Computed values

| crystal | symmetry | case | functional | remark | result |
|---|---|---|---|---|---|
| Sn2Si2Ge | R3m | - | r²SCAN+SOC | - | mean density of states in a window of roughly ±0.4 eV centred on E_F 0.045 states/eV per atom; mixing enthalpy with respect to R3m Sn₂Si₃ and R3m Sn₂Ge₃ 10.05 meV atom⁻¹ |
| HfZrNi₄B₄ | No. 65 | - | OFR2 | - | mean density of states in a window of roughly ±0.4 eV centred on E_F 0.553 states/eV per atom |
| HfTi2C3 | P-3m1 | at 10 GPa | DFT-HSE06 | - | mean density of states in a window of roughly ±0.4 eV centred on E_F 0.078 states/eV per atom |
| LaMgNi₂Ga₂ | No. 12 | - | HSE12s | - | mean density of states in a window of roughly ±0.4 eV centred on E_F 0.494 states/eV per atom |
| HfZr₂Pt₃Ni₃Zn₃ | No. 44 | - | HSE12s | - | mean density of states in a window of roughly ±0.4 eV centred on E_F 0.497 states/eV per atom |
| Pb₃CdSn₂Se₆ | No. 38 | - | rSCAN | - | mean density of states in a window of roughly ±0.4 eV centred on E_F 0.036 states/eV per atom |
| 1T-PtSe₂ | - | - | DFT (LDA) | - | mean density of states in a window of roughly ±0.4 eV centred on E_F 0.255 states/eV per atom |
| Pd₉InSb₂ | No. 164 | - | MS-B86bl | - | mean density of states in a window of roughly ±0.4 eV centred on E_F 0.386 states/eV per atom |
| Hf₂Ti₃Ir | No. 166 | - | vdW-DF3-opt2 | - | mean density of states in a window of roughly ±0.4 eV centred on E_F 1.239 states/eV per atom |
| Sr₃CaAg₆In₂ | No. 6 | - | DFT-PBEsol | - | mean density of states in a window of roughly ±0.4 eV centred on E_F 0.544 states/eV per atom; maximum zone-centre vibrational frequency of the computational cell 156.4 cm^-1; mixing enthalpy with respect to Cm Sr₂Ag₃In and Cm Ca₂Ag₃In 2.816 meV atom⁻¹ |
| Y₄Ti₄Si₃Ge | No. 107 | - | DFT-PBEsol | - | mean density of states in a window of roughly ±0.4 eV centred on E_F 1.084 states/eV per atom |
| body-centered cubic V | - | - | LDA (VWN) | - | mean density of states in a window of roughly ±0.4 eV centred on E_F 1.687 states/eV per atom |
| TaW₂N₃ | No. 186 | - | SCAN | - | mean density of states in a window of roughly ±0.4 eV centred on E_F 0.650 states/eV per atom |
| Ba₃Mg₂ZnCu₆ | No. 12 | - | DFT-r2SCAN | - | mean density of states in a window of roughly ±0.4 eV centred on E_F 0.495 states/eV per atom; mixing enthalpy with respect to R3̄m BaMgCu₂ and R3̄m BaZnCu₂ 3.400 meV atom⁻¹ |
| NbSnS₄ | No. 12 | - | HSE06+D3(BJ) | - | mean density of states in a window of roughly ±0.4 eV centred on E_F 0.290 states/eV per atom |
| Ca₃Mg₃Ag₂Au₄ | No. 8 | - | DFT-r2SCAN | - | mean density of states in a window of roughly ±0.4 eV centred on E_F 0.427 states/eV per atom; maximum zone-centre vibrational frequency of the computational cell 265.2 cm^-1; mixing enthalpy with respect to R3̄m CaMgAu₂ and R3̄m CaMgAg₂ -11.58 meV atom⁻¹ |
| Sc₂NbSiO₇ | No. 8 | constrained to the Sc₂NbVO₇ lattice | TPSS | doubtful: a missing or small moment may come from starting with too little spin, or none | mean density of states in a window of roughly ±0.4 eV centred on E_F 0.414 states/eV per atom |
| Ta₃NbC₂Se₄ | No. 8 | - | r²SCAN+D3(BJ)+SOC | - | mean density of states in a window of roughly ±0.4 eV centred on E_F 0.209 states/eV per atom |
| Mo2ReS5Te | Cm | - | r²SCAN-L | - | mean density of states in a window of roughly ±0.4 eV centred on E_F 0.337 states/eV per atom |
| CuS | No. 186 | - | OFR2 | - | mean density of states in a window of roughly ±0.4 eV centred on E_F 0.784 states/eV per atom |
| Sn₃TeSe₈ | No. 166 | shear strain of +1.5% between the [112̄0] and [0001] directions | vdW-DF-cx | - | mean density of states in a window of roughly ±0.4 eV centred on E_F 0.272 states/eV per atom; strain energy 0.176 meV atom⁻¹; shearing stress 0.144 GPa |
| RuWO₄ | No. 109 | - | DFT-PBEsol | - | mean density of states in a window of roughly ±0.4 eV centred on E_F 0.219 states/eV per atom |
| CaCrOS | No. 36 | - | DFT-r2SCAN | - | mean density of states in a window of roughly ±0.4 eV centred on E_F 0.457 states/eV per atom; largest single-site spin moment (m_max) 2.882 Bohr magnetons |
| Hg₇S₅SeTe | No. 160 | - | DFT-PBEsol | doubtful | mean density of states in a window of roughly ±0.4 eV centred on E_F 0.362 states/eV per atom |
| La3Y3MgIn2Al3 | Imm2 | - | DFT-PBEsol | - | mean density of states in a window of roughly ±0.4 eV centred on E_F 0.603 states/eV per atom; Hill-averaged shear modulus G_H 31.59 GPa; aggregate Young's modulus Y (VRH) 79.96 GPa; maximum zone-centre vibrational frequency of the computational cell 227.2 cm^-1; mixing enthalpy with respect to F4̄3m LaYInAl and F4̄3m LaYMgAl -2.739 meV atom⁻¹; Poisson's ratio (Voigt–Reuss–Hill average) 0.266 |
| LiIrBi₂O₆ | No. 146 | - | DFT (LDA) | - | mean density of states in a window of roughly ±0.4 eV centred on E_F 0.466 states/eV per atom |
| Nb2ZrTiS4Se4 | C2/m | - | rVV10 | - | mean density of states in a window of roughly ±0.4 eV centred on E_F 0.525 states/eV per atom |
| Ta₂CrRuN₂ | No. 99 | - | r²SCAN+rVV10 | - | mean density of states in a window of roughly ±0.4 eV centred on E_F 0.675 states/eV per atom; mixing enthalpy with respect to P4/nmm TaCrN and P4/nmm TaRuN 17.41 meV atom⁻¹ |
| Mo₂Ru₂CoIrSi₆ | No. 42 | shear strain of +1.2% between the [010] and [001] directions | BEEF-vdW | - | mean density of states in a window of roughly ±0.4 eV centred on E_F 0.462 states/eV per atom; strain energy 0.144 meV atom⁻¹; shearing stress 0.253 GPa |
| SrSb₃ | No. 12 | - | rev-vdW-DF2 | - | mean density of states in a window of roughly ±0.4 eV centred on E_F 0.225 states/eV per atom |
| C16 Al₂Cu | - | - | LDA (VWN) | - | mean density of states in a window of roughly ±0.4 eV centred on E_F 0.341 states/eV per atom |
| HfMoZrCN₂ | No. 63 | at 4 gigapascals | DFT-r2SCAN | - | mean density of states in a window of roughly ±0.4 eV centred on E_F 0.525 states/eV per atom |